Compound & System & Method & Remark & Reaction barrier measured from the adsorbed reactant [eV] \\
\hline
the reaction AlH(dmap)* → Al(dmap)* + H* on Al/Cu-terminated η2-CuAl(001) (axes b < c < a) & dmap: 1-dimethylamino-2-propoxide & rev-vdW-DF2 & this method missed its lab check & 0.67 \\